Relaxed structures from a DFT study of interstitial Si near the interface of Si4O5N2 on Si(001)

They can include metastable forms and reference structures, such as a clean host or a free molecule. Learned potentials proposed many of the starting structures, and made any amorphous part.

A periodic cell (H6N22O54Si155, charge +1, net moment 1 μB), relaxed in r2SCAN:
237
Lattice="11.5491 0 0 0 11.5491 0 -0.5436 -0.5228 28.8671" pbc="T T T"
O 10.914 7.29 0.165
O 0.397 11.347 0.291
O 3.306 11.323 0.314
Si 10.303 11.415 0.485
Si 2.199 3.553 0.642
Si 9.298 3.842 0.56
O 5.143 6.019 0.577
Si 4.57 7.532 0.638
Si 4.948 11.249 0.611
Si 5.199 3.276 0.813
Si 9.466 7.444 0.997
Si 2.271 7.587 0.994
Si 1.848 11.348 1.106
Si 9.56 1.785 1.796
O 5.543 8.063 1.836
Si 9.551 9.578 1.946
Si 5.468 5.231 2.018
Si 1.793 5.524 1.998
Si 5.485 1.45 2.124
Si 1.838 1.823 2.219
Si 9.376 5.512 2.22
Si 5.531 9.657 2.27
Si 1.818 9.418 2.361
Si 7.582 1.717 3.244
Si 11.352 1.855 3.393
Si 7.38 5.603 3.394
Si 11.409 5.555 3.402
Si 7.613 9.648 3.37
Si 3.645 5.556 3.486
Si 11.339 9.451 3.494
Si 3.696 1.72 3.616
Si 3.686 9.562 3.724
Si 7.485 3.648 4.707
Si 7.489 7.604 4.68
Si 7.576 -0.07 4.797
Si 11.381 3.702 4.834
Si 11.358 7.491 4.786
Si 11.362 11.444 4.762
Si 3.693 3.683 4.897
Si 3.694 7.507 4.854
Si 3.637 11.443 5.037
Si 9.408 3.713 6.118
Si 9.403 7.514 6.094
Si 9.473 -0.111 6.164
Si 1.742 3.68 6.22
Si 5.637 3.669 6.197
Si 1.734 7.527 6.168
Si 5.634 7.548 6.166
Si 1.662 11.432 6.237
Si 5.653 11.422 6.204
Si 9.448 1.809 7.512
Si 5.643 5.62 7.535
Si 9.412 5.625 7.515
Si 1.704 9.471 7.515
Si 5.613 9.477 7.53
Si 9.441 9.456 7.454
Si 1.718 1.776 7.595
Si 5.619 1.762 7.575
Si 1.738 5.624 7.561
Si 3.674 1.769 8.912
Si 7.546 1.788 8.897
Si 11.341 1.809 8.912
Si 3.692 5.626 8.895
Si 7.529 5.626 8.929
Si 11.344 5.628 8.903
Si 3.644 9.474 8.854
Si 7.549 9.456 8.862
Si 11.337 9.454 8.859
Si 7.627 -0.164 10.208
Si 11.265 -0.159 10.203
Si 3.651 7.584 10.24
Si 3.654 -0.185 10.262
Si -0.185 3.701 10.282
Si 3.68 3.684 10.259
Si 7.523 3.685 10.265
Si -0.194 7.578 10.257
Si 7.531 7.574 10.267
Si 1.604 -0.121 11.617
Si 5.715 -0.116 11.583
Si 9.433 3.649 11.612
Si 1.761 3.673 11.623
Si 5.599 3.697 11.619
Si 1.736 7.532 11.625
Si 5.572 7.64 11.585
Si 9.453 7.6 11.626
Si 9.452 -0.154 11.693
Si 9.474 5.612 12.847
Si 3.67 11.003 12.796
Si 5.531 5.696 12.858
Si 5.593 1.772 13.014
Si 1.746 5.585 12.973
Si 1.768 9.421 13.049
Si 1.704 1.779 13.055
Si 9.441 1.769 13.052
Si 5.639 9.49 13.094
Si 9.438 9.486 13.072
Si 7.51 5.773 14.048
Si -0.223 5.435 14.257
Si 3.686 5.65 14.318
Si 7.493 1.728 14.399
Si 3.665 1.78 14.425
Si -0.174 9.422 14.422
Si -0.204 1.713 14.457
Si 7.568 9.634 14.549
Si 3.711 9.391 14.663
Si 7.32 3.862 15.299
Si -0.133 7.357 15.538
Si 7.524 7.541 15.6
Si -0.188 -0.233 15.823
Si 3.599 3.795 15.768
Si 3.733 -0.103 15.873
Si -0.275 3.615 15.852
Si 3.728 7.383 15.95
Si 7.627 -0.006 16.08
Si 9.058 3.859 16.767
Si 5.617 4.428 16.819
Si 9.481 7.081 16.793
H 1.721 1.674 17.038
Si 5.803 6.774 16.98
Si 1.646 6.861 16.97
Si 1.733 0.176 17.057
Si 1.689 4.362 17.09
Si 5.594 -0.043 17.35
N 9.286 5.427 17.425
Si 9.685 -0.04 17.499
O 8.301 2.757 17.794
O 1.353 7.853 18.248
O 5.371 10.103 18.228
O 6.038 3.945 18.364
N 9.77 7.632 18.425
O 10.25 1.119 18.541
N 5.659 1.339 18.456
O 6.295 6.961 18.529
O 9.469 10.23 18.471
Si 6.905 2.596 18.635
O 1.977 3.691 18.563
Si 9.704 6.003 18.964
Si 1.846 -0.059 19.396
Si 9.384 8.933 19.439
O 11.14 5.442 19.464
N 3.564 -0.111 19.627
O 3.413 8.66 19.565
Si 4.429 9.93 19.572
Si 1.804 8.371 19.71
Si 4.543 1.314 19.819
Si 7.143 7.052 19.915
N 1.047 1.479 19.973
N 7.797 8.659 20.029
Si 10.867 1.319 20.053
O 7.41 2.317 20.134
Si 1.925 3.03 20.051
N 8.489 5.914 20.137
N 1.187 9.986 20.078
N 3.487 2.519 20.586
O 1.36 7.094 20.692
O 7.556 -0.307 20.813
Si 0.446 5.694 20.832
O 10.372 9.019 20.774
O 5.411 9.694 20.831
O 10.595 -0.014 20.915
O 10.145 2.502 20.898
O 1.325 4.287 20.984
H 6.14 6.824 20.954
Si 7.016 9.739 21.088
Si -0.108 10.191 21.201
Si 7.052 1.177 21.259
N 5.371 1.153 21.367
Si 9.016 5.638 21.748
N 10.75 5.862 22.037
H 2.903 0.521 22.101
Si 3.882 1.612 22.096
O 8.62 4.149 22.236
Si 9.258 2.669 22.274
O 8.009 1.64 22.475
O 8.1 6.697 22.56
O 7.324 9.272 22.619
O 0.533 10.378 22.685
Si 7.232 7.814 23.329
O 5.644 7.427 23.367
O 10.196 2.449 23.558
O 3.947 2.054 23.661
Si 10.964 6.159 23.727
H 1.222 4.687 23.761
O 10.807 7.744 24.073
Si 1.011 10.894 24.177
H 7.076 4.375 24.337
N 0.865 5.457 24.311
O 3.228 8.094 24.333
O 2.522 -0.07 24.373
O 9.646 5.532 24.459
O 0.066 0.563 24.644
Si 4.707 7.513 24.685
Si 3.583 1.038 24.925
Si 10.493 1.675 24.944
N 7.84 7.746 24.928
N 0.88 9.486 25.133
N 7.109 4.95 25.168
Si 8.385 6.081 25.322
Si 10.907 8.757 25.345
O 4.921 0.274 25.42
O 4.599 6.028 25.37
O 9.792 9.92 25.421
Si 2.2 8.504 25.542
O 9.208 0.929 25.591
N 5.381 8.62 25.817
O 10.996 2.799 25.976
Si 1.352 5.55 25.966
Si 7.062 8.832 26.037
N 7.276 10.553 26.018
O 3.027 1.946 26.142
Si 5.731 5.145 26.162
O 1.811 7.079 26.213
Si 8.902 11.021 26.23
O 2.478 4.469 26.395
Si 5.94 -0.079 26.649
O 10.876 7.919 26.723
O 2.962 9.382 26.654
N 5.098 3.67 26.787
N 8.87 6.151 26.948
Si 3.404 3.286 27.01
N 0.009 5.26 27.013
Si 4.457 9.104 27.166
O 6.501 1.299 27.297
Si -0.393 3.622 27.348
O 6.291 6.034 27.414
Si 10.459 6.513 27.426
O 7.454 8.382 27.556
O 9.229 11.017 27.823
Si 6.084 2.753 27.916
Si 7.623 6.794 27.945
N 5.105 10.541 27.876
O 0.724 2.826 28.192
O 4.383 7.893 28.217
O 9.896 3.601 28.327
O 7.433 3.453 28.47
H 1.203 7.318 28.51
N 3.193 2.982 28.725

A periodic cell (H6N22O54Si155, charge +1, net moment 1 μB), relaxed in r2SCAN:
237
Lattice="11.5491 0 0 0 11.5491 0 -0.5436 -0.5228 28.8671" pbc="T T T"
O 10.912 7.29 0.163
O 0.396 11.344 0.29
O 3.306 11.319 0.319
Si 10.302 11.413 0.483
Si 2.194 3.554 0.643
Si 9.296 3.842 0.553
O 5.148 6.02 0.585
Si 4.572 7.531 0.644
Si 4.948 11.248 0.614
Si 5.195 3.277 0.815
Si 9.464 7.444 0.994
Si 2.271 7.585 0.998
Si 1.846 11.346 1.107
Si 9.559 1.785 1.789
O 5.544 8.063 1.843
Si 9.551 9.576 1.945
Si 5.47 5.23 2.025
Si 1.788 5.523 2.004
Si 5.485 1.451 2.126
Si 1.834 1.822 2.218
Si 9.375 5.51 2.213
Si 5.533 9.658 2.275
Si 1.815 9.416 2.365
Si 7.587 1.718 3.239
Si 11.347 1.853 3.388
Si 7.39 5.596 3.4
Si 11.399 5.552 3.405
Si 7.617 9.648 3.374
Si 3.642 5.553 3.488
Si 11.335 9.449 3.498
Si 3.692 1.719 3.615
Si 3.684 9.562 3.725
Si 7.498 3.641 4.714
Si 7.506 7.6 4.681
Si 7.593 -0.064 4.795
Si 11.374 3.696 4.831
Si 11.34 7.489 4.791
Si 11.35 11.444 4.763
Si 3.695 3.681 4.899
Si 3.692 7.506 4.854
Si 3.636 11.442 5.036
Si 9.416 3.693 6.139
Si 5.644 7.532 6.146
Si 9.402 7.527 6.127
Si 1.656 -0.103 6.229
Si 5.664 -0.111 6.183
Si 1.736 3.674 6.21
Si 5.644 3.666 6.192
Si 1.723 7.507 6.158
Si 9.474 11.433 6.186
Si 5.657 5.615 7.531
Si 9.421 5.617 7.518
Si 1.591 9.464 7.476
Si 5.618 9.476 7.477
Si 9.411 9.47 7.504
Si 1.708 1.783 7.598
Si 5.638 1.765 7.574
Si 9.46 1.791 7.551
Si 1.725 5.612 7.559
Si 3.586 9.492 8.73
Si 3.68 1.778 8.88
Si 7.547 1.775 8.925
Si 3.693 5.598 8.871
Si 7.541 5.609 8.929
Si 11.345 5.624 8.918
Si 7.484 9.487 8.937
Si 11.307 9.482 8.917
Si 11.358 1.781 8.954
Si -0.183 -0.156 10.309
Si 3.608 -0.109 10.3
Si 7.545 -0.119 10.324
Si -0.182 3.695 10.294
Si 3.672 3.674 10.264
Si 7.527 3.68 10.278
Si 3.624 7.535 10.26
Si 7.559 7.538 10.279
Si -0.179 7.577 10.268
Si 5.151 9.519 10.512
Si 9.436 3.647 11.626
Si 1.76 3.656 11.639
Si 5.594 3.673 11.617
Si 9.474 7.606 11.644
Si 1.733 -0.169 11.714
Si 9.464 -0.145 11.701
Si 5.609 -0.027 11.732
Si 5.631 7.518 11.674
Si 1.728 7.556 11.671
Si 5.515 5.595 12.943
Si 9.478 5.614 12.853
Si 1.741 5.578 12.973
Si 1.734 1.766 13.076
Si 5.555 1.85 13.12
Si 9.446 1.771 13.071
Si 1.809 9.459 13.088
Si 5.621 9.52 13.142
Si 9.452 9.499 13.087
Si 7.527 5.785 14.072
Si -0.224 5.438 14.269
Si 7.504 1.737 14.424
Si 3.652 5.664 14.356
Si -0.149 9.423 14.411
Si -0.188 1.712 14.466
Si 3.639 1.825 14.486
Si 3.705 9.463 14.546
Si 7.576 9.642 14.55
Si 7.33 3.873 15.321
Si -0.131 7.369 15.54
Si 7.522 7.558 15.614
Si -0.182 -0.238 15.826
Si 3.734 -0.1 15.844
Si 3.587 3.81 15.799
Si -0.269 3.618 15.859
Si 3.725 7.479 15.899
Si 7.629 -0.004 16.092
Si 9.069 3.864 16.781
Si 5.614 4.45 16.828
Si 9.485 7.09 16.795
Si 5.774 6.805 16.971
Si 1.669 6.89 16.955
Si 1.743 0.171 17.053
H 1.728 1.671 17.054
Si 1.684 4.382 17.105
Si 5.582 -0.036 17.34
N 9.291 5.436 17.427
Si 9.688 -0.037 17.499
O 8.301 2.766 17.804
O 1.354 7.862 18.245
O 5.362 10.111 18.224
N 5.648 1.35 18.449
O 6.039 3.96 18.369
N 9.772 7.641 18.428
O 10.252 1.125 18.541
O 6.279 6.978 18.522
O 9.468 10.239 18.477
Si 6.899 2.604 18.635
O 1.965 3.709 18.578
Si 9.704 6.013 18.966
Si 1.842 -0.055 19.392
Si 9.381 8.94 19.441
O 11.138 5.446 19.466
N 3.56 -0.104 19.628
O 3.409 8.667 19.568
Si 4.425 9.937 19.57
Si 1.801 8.377 19.709
Si 4.537 1.321 19.818
Si 7.134 7.059 19.906
N 1.044 1.484 19.975
N 7.793 8.664 20.027
Si 10.865 1.324 20.054
O 7.4 2.322 20.135
Si 1.918 3.037 20.06
N 8.482 5.921 20.133
N 1.182 9.992 20.078
N 3.482 2.526 20.59
O 1.356 7.099 20.691
O 7.553 -0.302 20.814
Si 0.442 5.7 20.834
O 10.367 9.025 20.778
O 5.407 9.7 20.829
O 10.592 -0.007 20.919
O 10.139 2.507 20.897
H 6.135 6.827 20.948
O 1.319 4.293 20.997
Si 7.012 9.744 21.086
Si -0.112 10.196 21.202
Si 7.046 1.181 21.259
N 5.366 1.156 21.366
Si 9.009 5.644 21.744
N 10.743 5.869 22.036
H 2.898 0.526 22.103
Si 3.878 1.615 22.097
O 8.615 4.155 22.234
Si 9.252 2.674 22.272
O 8.002 1.646 22.475
O 8.094 6.698 22.562
O 7.318 9.275 22.618
O 0.53 10.379 22.686
Si 7.227 7.818 23.328
O 5.639 7.431 23.368
O 10.189 2.452 23.557
O 3.944 2.056 23.663
H 1.234 4.706 23.749
Si 10.958 6.163 23.726
O 10.801 7.748 24.073
Si 1.008 10.896 24.177
H 7.072 4.378 24.336
N 0.86 5.462 24.309
O 3.224 8.097 24.337
O 2.518 -0.068 24.376
O 9.643 5.535 24.462
O 0.061 0.565 24.642
Si 4.703 7.515 24.686
Si 3.579 1.04 24.926
Si 10.489 1.678 24.941
N 7.834 7.749 24.928
N 0.876 9.489 25.135
N 7.105 4.952 25.168
Si 8.381 6.084 25.32
Si 10.903 8.76 25.344
O 4.916 0.275 25.424
O 4.594 6.03 25.371
O 9.787 9.922 25.42
Si 2.195 8.506 25.546
O 9.205 0.932 25.592
N 5.377 8.621 25.821
O 10.997 2.8 25.973
Si 1.349 5.553 25.964
Si 7.058 8.834 26.037
N 7.272 10.556 26.02
O 3.024 1.947 26.145
Si 5.727 5.147 26.162
O 1.808 7.081 26.217
Si 8.899 11.024 26.228
O 2.474 4.472 26.395
Si 5.935 -0.078 26.652
O 10.873 7.922 26.723
O 2.957 9.382 26.66
N 5.093 3.673 26.789
N 8.866 6.154 26.946
Si 3.4 3.289 27.011
N 0.005 5.263 27.01
Si 4.454 9.104 27.17
O 6.496 1.3 27.301
Si -0.395 3.624 27.343
O 6.286 6.036 27.415
Si 10.455 6.515 27.423
O 7.45 8.385 27.557
O 9.227 11.016 27.822
Si 6.079 2.755 27.917
Si 7.619 6.796 27.944
N 5.102 10.541 27.879
O 0.72 2.83 28.193
O 4.381 7.895 28.224
O 9.89 3.601 28.318
O 7.427 3.454 28.471
H 1.205 7.313 28.514
N 3.189 2.986 28.728

A periodic cell (H6N22O54Si155, charge +1, net moment 1 μB), relaxed in r2SCAN:
237
Lattice="11.5491 0 0 0 11.5491 0 -0.5436 -0.5228 28.8671" pbc="T T T"
O 10.911 7.282 0.166
O 0.396 11.324 0.297
O 3.307 11.297 0.322
Si 10.302 11.397 0.489
Si 2.198 3.539 0.647
Si 9.296 3.831 0.565
O 5.153 6.005 0.586
Si 4.573 7.516 0.646
Si 4.949 11.233 0.619
Si 5.199 3.266 0.816
Si 9.464 7.429 1
Si 2.273 7.563 1.005
Si 1.847 11.324 1.112
Si 9.558 1.766 1.795
O 5.551 8.048 1.839
Si 5.472 5.215 2.029
Si 1.792 5.503 2.016
Si 9.55 9.56 1.953
Si 5.487 1.437 2.121
Si 1.839 1.8 2.221
Si 9.374 5.497 2.227
Si 5.534 9.641 2.279
Si 1.818 9.396 2.371
Si 7.582 1.691 3.246
Si 11.349 1.824 3.39
Si 11.402 5.53 3.42
Si 7.386 5.579 3.412
Si 7.615 9.627 3.382
Si 3.649 5.535 3.496
Si 11.336 9.425 3.502
Si 3.701 1.695 3.616
Si 3.688 9.54 3.731
Si 7.494 3.614 4.715
Si 7.495 7.585 4.695
Si 11.377 3.662 4.836
Si 11.353 7.47 4.802
Si 11.357 11.417 4.77
Si 7.577 11.458 4.808
Si 3.7 3.655 4.899
Si 3.697 7.486 4.864
Si 3.643 11.422 5.043
Si 9.413 3.653 6.135
Si 9.402 7.501 6.125
Si 1.742 3.635 6.21
Si 5.646 3.631 6.2
Si 1.734 7.505 6.174
Si 5.639 7.526 6.175
Si 1.664 11.412 6.235
Si 5.658 11.393 6.218
Si 9.469 11.41 6.182
Si 1.734 5.58 7.537
Si 5.65 5.589 7.529
Si 9.425 5.58 7.502
Si 9.434 9.445 7.503
Si 1.706 9.454 7.511
Si 1.723 1.747 7.607
Si 5.623 1.734 7.59
Si 9.456 1.758 7.559
Si 5.613 9.444 7.553
Si 3.68 1.706 8.921
Si 7.538 1.714 8.934
Si 7.543 5.547 8.91
Si 3.687 5.553 8.865
Si 11.351 5.589 8.891
Si 3.637 9.481 8.858
Si 7.527 9.465 8.921
Si 11.357 9.482 8.877
Si 11.362 1.758 8.951
Si 3.549 7.523 10.131
Si 7.703 7.5 10.204
Si -0.17 7.564 10.194
Si -0.171 -0.178 10.306
Si 3.661 3.635 10.253
Si 7.54 3.634 10.27
Si -0.178 3.678 10.286
Si 3.66 11.341 10.302
Si 7.539 11.358 10.331
Si 1.756 3.641 11.643
Si 5.598 3.59 11.587
Si 9.443 3.634 11.624
Si 1.668 7.543 11.62
Si 9.568 7.608 11.608
Si 1.757 -0.179 11.693
Si 9.469 -0.16 11.689
Si 5.582 11.322 11.666
Si 6.551 7.506 12.206
Si 4.185 7.572 12.346
Si 9.525 5.622 12.823
Si 5.428 5.519 12.918
Si 5.56 1.702 13.044
Si 1.71 5.576 12.96
Si 1.741 1.745 13.073
Si 9.449 1.759 13.064
Si 1.8 9.453 13.071
Si 9.472 9.495 13.081
Si 5.677 9.542 13.241
Si 7.556 5.965 14.001
Si -0.225 5.431 14.278
Si 7.487 1.775 14.389
Si 3.605 5.696 14.368
Si -0.14 9.431 14.415
Si -0.186 1.704 14.457
Si 3.662 1.809 14.458
Si 3.694 9.476 14.561
Si 7.635 9.717 14.607
Si 7.302 3.956 15.225
Si -0.124 7.373 15.536
Si 7.535 7.636 15.664
Si -0.189 -0.232 15.837
Si -0.277 3.61 15.847
Si 3.582 3.794 15.784
Si 3.719 -0.08 15.861
Si 3.717 7.505 15.926
Si 7.644 0.073 16.114
Si 9.056 3.91 16.717
Si 5.601 4.487 16.785
Si 9.5 7.114 16.802
Si 5.767 6.836 16.975
Si 1.665 6.889 16.965
Si 1.73 0.199 17.063
H 1.69 1.698 17.055
Si 1.68 4.373 17.102
Si 5.574 -0.01 17.334
N 9.291 5.455 17.418
Si 9.684 -0.007 17.515
O 8.261 2.791 17.696
O 1.351 7.867 18.249
O 5.372 10.139 18.227
O 6.048 3.99 18.319
N 5.63 1.385 18.43
N 9.783 7.652 18.436
O 6.272 6.981 18.528
O 9.47 10.255 18.481
O 10.235 1.159 18.556
Si 6.892 2.625 18.587
O 1.964 3.72 18.581
Si 9.705 6.02 18.964
Si 1.842 -0.037 19.397
Si 9.383 8.954 19.444
O 11.14 5.455 19.465
N 3.561 -0.083 19.626
O 3.409 8.689 19.559
Si 4.427 9.959 19.568
Si 1.802 8.393 19.71
Si 4.534 1.349 19.805
Si 7.134 7.067 19.908
N 1.046 1.5 19.983
N 7.793 8.672 20.023
Si 10.868 1.346 20.064
O 7.435 2.322 20.071
Si 1.919 3.052 20.067
N 8.483 5.928 20.13
N 1.182 10.007 20.081
N 3.482 2.544 20.594
O 1.357 7.115 20.692
O 7.558 -0.294 20.796
Si 0.444 5.715 20.833
O 10.364 9.043 20.783
O 5.407 9.717 20.828
O 10.593 0.011 20.922
O 10.157 2.534 20.909
O 1.323 4.31 20.999
H 6.137 6.835 20.952
Si 7.013 9.756 21.082
Si 7.064 1.2 21.216
Si -0.113 10.212 21.205
N 5.385 1.192 21.339
Si 9.012 5.657 21.743
N 10.745 5.881 22.035
H 2.937 0.521 22.099
Si 3.899 1.625 22.093
O 8.616 4.17 22.236
Si 9.257 2.692 22.276
O 8.005 1.665 22.441
O 8.098 6.716 22.554
O 7.318 9.287 22.615
O 0.527 10.39 22.69
Si 7.229 7.83 23.328
O 5.642 7.438 23.367
O 10.178 2.456 23.57
O 3.964 2.055 23.662
Si 10.961 6.165 23.727
H 1.228 4.698 23.754
O 10.807 7.749 24.079
Si 1.006 10.902 24.181
H 7.074 4.381 24.331
N 0.861 5.459 24.311
O 3.226 8.095 24.335
O 2.516 -0.059 24.369
O 9.643 5.538 24.456
O 0.058 0.569 24.649
Si 4.705 7.512 24.686
Si 3.584 1.041 24.923
N 7.837 7.751 24.927
Si 10.481 1.678 24.951
N 0.879 9.492 25.137
N 7.108 4.951 25.165
Si 8.382 6.085 25.319
Si 10.906 8.76 25.35
O 4.913 0.266 25.427
O 4.598 6.024 25.365
O 9.789 9.921 25.422
Si 2.197 8.505 25.544
O 9.199 0.928 25.598
N 5.378 8.613 25.825
O 10.984 2.799 25.985
Si 1.349 5.551 25.967
Si 7.058 8.828 26.043
N 7.271 10.549 26.024
O 3.026 1.95 26.138
Si 5.729 5.142 26.159
O 1.806 7.08 26.214
Si 8.898 11.018 26.234
O 2.478 4.472 26.4
Si 5.933 -0.086 26.656
O 10.874 7.921 26.729
O 2.96 9.379 26.658
N 5.097 3.668 26.789
N 8.868 6.151 26.945
Si 3.402 3.286 27.012
N 0.007 5.26 27.014
Si 4.453 9.094 27.173
O 6.494 1.292 27.302
Si -0.395 3.623 27.355
O 6.288 6.03 27.412
Si 10.457 6.513 27.426
O 7.451 8.377 27.562
O 9.229 11.005 27.827
Si 6.082 2.749 27.918
Si 7.621 6.787 27.946
N 5.104 10.53 27.883
O 0.724 2.824 28.195
O 4.373 7.882 28.224
O 9.9 3.606 28.343
O 7.436 3.442 28.469
H 1.206 7.289 28.52
N 3.192 2.976 28.728

A periodic cell (H6N22O54Si155, charge +1, net moment 1 μB), relaxed in r2SCAN:
237
Lattice="11.5491 0 0 0 11.5491 0 -0.5436 -0.5228 28.8671" pbc="T T T"
O 10.916 7.297 0.161
O 0.401 11.343 0.288
O 3.31 11.322 0.317
Si 10.307 11.414 0.481
Si 2.2 3.558 0.643
Si 9.301 3.844 0.557
O 5.151 6.024 0.582
Si 4.574 7.535 0.642
Si 4.952 11.251 0.612
Si 5.202 3.282 0.814
Si 9.469 7.449 0.993
Si 2.274 7.589 0.997
Si 1.85 11.348 1.105
Si 9.564 1.782 1.786
O 5.547 8.066 1.841
Si 9.554 9.58 1.946
Si 5.474 5.235 2.023
Si 1.792 5.528 2.004
Si 5.49 1.454 2.121
Si 1.838 1.824 2.216
Si 9.379 5.518 2.213
Si 5.535 9.661 2.274
Si 1.82 9.42 2.365
Si 7.592 1.713 3.234
Si 11.351 1.85 3.388
Si 7.392 5.606 3.396
Si 11.403 5.562 3.407
Si 7.619 9.65 3.373
Si 3.647 5.561 3.486
Si 11.339 9.453 3.498
Si 3.698 1.72 3.611
Si 3.688 9.566 3.726
Si 7.507 3.643 4.693
Si 7.503 7.607 4.685
Si 7.587 -0.066 4.797
Si 11.365 3.699 4.823
Si 11.354 7.498 4.797
Si 11.361 11.443 4.767
Si 3.695 3.683 4.889
Si 3.697 7.511 4.856
Si 3.64 11.447 5.037
Si 9.41 3.698 6.138
Si 9.406 7.529 6.122
Si 9.475 -0.107 6.178
Si 1.727 3.676 6.191
Si 5.656 3.665 6.163
Si 1.736 7.53 6.17
Si 5.644 7.548 6.158
Si 1.666 11.431 6.238
Si 5.661 11.427 6.196
Si 1.715 5.609 7.538
Si 5.673 5.607 7.504
Si 9.412 5.623 7.52
Si 1.695 9.471 7.523
Si 5.641 9.478 7.518
Si 9.44 9.477 7.491
Si 1.695 1.789 7.579
Si 5.648 1.775 7.555
Si 9.449 1.795 7.552
Si 3.677 1.836 8.832
Si 3.697 5.522 8.812
Si 3.656 9.492 8.831
Si 7.536 1.769 8.933
Si 11.353 1.788 8.949
Si 7.531 5.624 8.935
Si 11.342 5.619 8.912
Si 7.541 9.492 8.901
Si 11.347 9.486 8.89
Si 3.679 7.469 10.147
Si 3.682 -0.067 10.21
Si 11.338 7.585 10.245
Si 7.528 -0.152 10.305
Si 11.344 -0.161 10.291
Si -0.186 3.697 10.296
Si 3.68 3.671 10.273
Si 7.518 3.685 10.273
Si 7.529 7.579 10.262
Si 3.331 9.446 11.502
Si 9.428 3.649 11.622
Si 1.76 3.66 11.635
Si 5.598 3.686 11.631
Si 1.703 7.533 11.624
Si 5.577 7.634 11.596
Si 9.446 7.607 11.635
Si 1.722 -0.143 11.67
Si 5.575 -0.13 11.66
Si 9.445 -0.146 11.69
Si 9.467 5.617 12.849
Si 5.522 5.688 12.862
Si 5.562 1.774 13.038
Si 1.752 5.58 12.989
Si 1.746 1.771 13.089
Si 9.436 1.769 13.063
Si 5.563 9.525 13.111
Si 9.395 9.501 13.075
Si 1.743 9.468 13.253
Si 7.505 5.789 14.055
Si -0.231 5.44 14.259
Si 3.689 5.691 14.335
Si 7.481 1.731 14.401
Si -0.197 1.716 14.454
Si 3.676 1.821 14.462
Si -0.27 9.422 14.473
Si 7.531 9.647 14.548
Si 3.711 9.469 14.637
Si 7.32 3.869 15.298
Si -0.137 7.35 15.555
Si 7.517 7.559 15.604
Si -0.197 -0.213 15.841
Si 3.604 3.82 15.768
Si 3.742 -0.069 15.871
Si -0.273 3.619 15.852
Si 3.737 7.467 15.933
Si 7.625 -0.002 16.084
Si 9.057 3.864 16.768
Si 5.622 4.444 16.824
Si 9.468 7.083 16.796
H 1.7 1.678 17.048
Si 5.79 6.792 16.977
Si 1.673 6.883 16.963
Si 1.739 0.18 17.058
Si 1.692 4.375 17.089
Si 5.59 -0.028 17.35
N 9.279 5.43 17.43
Si 9.671 -0.024 17.51
O 8.297 2.762 17.791
O 1.354 7.859 18.249
O 5.369 10.117 18.232
O 6.042 3.958 18.368
N 9.763 7.639 18.425
N 5.656 1.353 18.46
O 6.289 6.974 18.528
O 9.466 10.24 18.477
O 10.241 1.132 18.554
Si 6.904 2.605 18.638
O 1.978 3.703 18.563
Si 9.701 6.01 18.966
Si 1.845 -0.049 19.396
Si 9.38 8.94 19.44
O 11.139 5.452 19.463
N 3.562 -0.099 19.631
O 3.411 8.671 19.567
Si 4.428 9.941 19.573
Si 1.803 8.381 19.71
Si 4.541 1.325 19.822
Si 7.138 7.06 19.913
N 1.045 1.489 19.975
N 7.794 8.666 20.032
Si 10.867 1.33 20.061
O 7.411 2.326 20.137
Si 1.924 3.04 20.051
N 8.485 5.921 20.138
N 1.184 9.996 20.078
N 3.486 2.531 20.589
O 1.358 7.104 20.693
O 7.554 -0.298 20.817
Si 0.445 5.704 20.831
O 10.37 9.027 20.774
O 5.408 9.704 20.834
O 10.595 -0.003 20.924
O 10.146 2.514 20.906
O 1.325 4.298 20.984
H 6.137 6.829 20.954
Si 7.013 9.748 21.09
Si -0.11 10.198 21.202
Si 7.051 1.187 21.261
N 5.37 1.165 21.37
Si 9.013 5.645 21.748
N 10.748 5.868 22.036
H 2.901 0.533 22.104
Si 3.881 1.623 22.098
O 8.616 4.158 22.241
Si 9.255 2.679 22.279
O 8.007 1.649 22.478
O 8.101 6.705 22.562
O 7.321 9.28 22.622
O 0.533 10.382 22.687
Si 7.231 7.822 23.329
O 5.644 7.433 23.368
O 10.194 2.457 23.563
O 3.946 2.063 23.665
Si 10.964 6.165 23.725
H 1.232 4.701 23.753
O 10.809 7.75 24.07
Si 1.011 10.899 24.177
H 7.077 4.382 24.334
N 0.866 5.464 24.309
O 3.228 8.1 24.335
O 2.522 -0.064 24.375
O 9.648 5.539 24.46
O 0.066 0.568 24.644
Si 4.707 7.518 24.685
Si 3.583 1.044 24.926
Si 10.492 1.68 24.945
N 7.839 7.751 24.929
N 0.88 9.492 25.134
N 7.11 4.955 25.166
Si 8.385 6.087 25.32
Si 10.908 8.762 25.341
O 4.92 0.278 25.421
O 4.598 6.032 25.37
O 9.791 9.925 25.415
Si 2.199 8.51 25.544
O 9.208 0.934 25.592
N 5.381 8.624 25.819
O 10.997 2.802 25.978
Si 1.354 5.556 25.964
Si 7.061 8.836 26.037
N 7.276 10.558 26.018
O 3.028 1.95 26.147
Si 5.732 5.149 26.161
O 1.811 7.084 26.215
Si 8.903 11.024 26.226
O 2.48 4.475 26.395
Si 5.939 -0.075 26.65
O 10.875 7.925 26.72
O 2.962 9.385 26.657
N 5.099 3.675 26.788
N 8.871 6.156 26.946
Si 3.405 3.292 27.011
N 0.011 5.266 27.011
Si 4.458 9.108 27.168
O 6.501 1.302 27.3
Si -0.39 3.628 27.347
O 6.291 6.038 27.413
Si 10.46 6.518 27.423
O 7.454 8.387 27.557
O 9.233 11.014 27.82
Si 6.085 2.757 27.916
Si 7.624 6.799 27.943
N 5.106 10.544 27.877
O 0.728 2.833 28.192
O 4.385 7.898 28.222
O 9.901 3.608 28.329
O 7.436 3.455 28.468
H 1.208 7.32 28.513
N 3.195 2.991 28.729
